First-principles data

r2SCAN with HSE06 band edges run on beta-lithium orthotantalate, point defect W_Ta, in the growth that favours it most finished: formation energy with Fermi level at valence band top (charge +1) = -3.57 eV, formation energy with Fermi level at valence band top (charge 0) = 0.90 eV, formation energy with Fermi level at valence band top (charge -1) = 5.79 eV, formation energy with Fermi level at valence band top (charge -2) = 11.03 eV, formation energy with Fermi level at valence band top (charge -3) = 16.61 eV